{"compound": "MnCo2Ge", "space_group": "Fm-3m", "system": "+3% biaxial strain in the (001) plane, other dimensions held", "method": "DFT-r2SCAN", "magnetization M [μ_B/atom]": 1.3, "experiment": "unstrained MnCo2Ge (Fm-3m): saturation moment per atom = 1.27 μB (low temperature compared to Tc, SQUID magnetometry)"}
{"compound": "C12H8O2S", "space_group": "C2/c", "system": "at 1 GPa", "method": "GAM", "harmonic average of the effective mass of holes over crystal directions [m₀]": 2.776}
{"compound": "scandium zirconium nitride Sc4ZrN5", "space_group": "I4/m, no. 87", "method": "DFT-PBEsol", "lowest zone-centre optic mode frequency (negative when imaginary) [cm⁻¹]": 240.4}
{"compound": "intermetallic Pt7Ni4", "space_group": "P-1, no. 2", "method": "MEAM (force field)", "cell volume per atom [Å³ per atom]": 14}
{"compound": "CrTi4C2N3", "space_group": "I4mm, no. 107", "method": "DFT-HSE06", "remark": "not the ground state", "calculated bandgap energy [eV]": 0.0}
{"compound": "intermetallic PuGa2", "space_group": "P6/mmm, no. 191", "method": "DFT-PBEsol", "remark": "without LO-TO splitting", "top zone-centre optical mode [cm⁻¹]": 216}
{"compound": "intermetallic CsNaMgPb", "space_group": "Ama2, no. 40", "system": "[001] axis strained uniaxially by -1.5%", "method": "DFT-PBEsol", "cell volume per atom [Å³ per atom]": 39}
{"compound": "FeIrMnGa", "space_group": "F-43m", "method": "HSE12s", "magnetization M [μ_B/atom]": 2.2}
{"compound": "intermetallic YCu4Al2", "space_group": "I4/mmm, no. 139", "method": "PET-MAD-S 1.6 (machine-learned potential)", "remark": "without LO-TO splitting", "top zone-centre optical mode [cm⁻¹]": 488}
{"compound": "TiGeO4", "space_group": "I-4, no. 82", "system": "-0.75% equibiaxial strain in (001)", "method": "DFT-PBEsol", "cell volume per atom [Å³ per atom]": 21}
{"compound": "gallium vanadium oxide GaVO4", "space_group": "Cmcm, no. 63", "system": "[100] axis strained uniaxially by -0.75%", "method": "DFT-HSE06", "cell volume per atom [Å³ per atom]": 12}
{"compound": "Sb2S3", "system": "sheet", "method": "DFT-r2SCAN", "remark": "doubtful: the cells may differ in a second way, such as a distortion that only some of them made, so their differences needn't come from the stated change", "EA [eV]": 4.2}